First-principles data

We ran PBEsol on Ti4CN3 [Pm-3m] (at 5 GPa) and found that its lattice constant a is 4.202 Å, its density is 5.496 g/cm³, its mean distance to the nearest neighbour is 2.101 Å, its shortest distance from C to its first shell of neighbours is 2.101 Å, its longest distance from C to its first shell of neighbours is 2.101 Å and its change in volume is -1.631 %.